First-principles data

crystal, space group, method, elastic constant (C44) [GPa], elastic constant (C55) [GPa], elastic constant (C66) [GPa], elastic constant (C14) [GPa], elastic constant (C15) [GPa], elastic constant (C16) [GPa]
C₁₆H₂₀N₈O₈Zn, P1̄, r²SCAN+rVV10, 21.4, 13.3, 10.9, 5.2, -2.0, 2.4